| Crystal | Space group | System | Theory | n-type N_v*K* at 300 K and a carrier density of 10²⁰ cm⁻³ | n-type power factor anisotropy at 300 K (best-axis peak over worst-axis value at the same doping) | Fermi surface complexity factor at 300 K for a hole concentration of 10²⁰ cm⁻³ | p-type power factor anisotropy at 300 K (best-axis peak over worst-axis value at the same doping) |
|---|---|---|---|---|---|---|---|
| BaSb2Te4 | P63mc, no. 186 | temperature: 300, doping: 20 | r²SCAN | 0.3 | 26.5 | 0.7 | 6.1 |
| hexagonal molybdenum ditelluride | - | temperature: 300, doping: 20 | r²SCAN | 6.6 | 1.2 | 2.6 | 3.7 |